Simulation summary

formula  space group  system  functional  result  experiment
kyanite (Al2O5Si)  -  +3% uniaxial strain along [001]  HSE06@PBE  calculated band gap 7.48 eV  unstrained Al2O5Si (kyanite, P-1): band gap 9.4 eV (300 K, normal-incidence specular reflectance)
TaVN2  P3m1  at 3 GPa  DFT-PBE  near-Fermi-level density of states (DOS, window half-width ≈ 0.2 eV) 0.421 states/eV per atom; average v_F 2.559 10⁵ m/s  -